DFT results

Crystal & Symmetry & System & Method & Remark & Total spin moment per cell [μ_B] & Largest local magnetic moment (spin contribution) [μ_B] \\
\hline
Ga$_7$P$_3$AsSb$_3$ & No. 1 & neutral vacant Ga site (site 2 of 7), 42-atom simulation cell & r2SCAN & doubtful & 0.375 & 0.033 \\